First-principles data

According to transition-state theory on optB88-vdW//r²SCAN+rVV10 (no better than guessing on published processes), the initial uptake of MoCl5 after the inhibitor hexafluoroacetylacetone (enol) (100 Pa; a layer with a one-molecule gap in each cell wherever it stays) on clean Mo(110) surface versus an a-SiO₂ surface with 4.1 OH groups per nm² (10 Pa precursor partial pressure) (remark: r2SCAN+rVV10 missed its lab check on sticking probabilities; first steps on ideal surfaces, not a film's selectivity; one patch of a glass that a learned potential made; the slab has a lower form; this approach missed its lab check on selectivity; uptake on Mo(110) may be too high; uptake on SiO2 may be too low) has a log10 of the uptake rate on Mo(110) over that on SiO2 (250 °C) of 0.0, a log10 of the uptake rate on Mo(110) over that on SiO2 (400 °C) of 0.4 and a log10 of the uptake rate on Mo(110) over that on SiO2 (550 °C) of 1.0.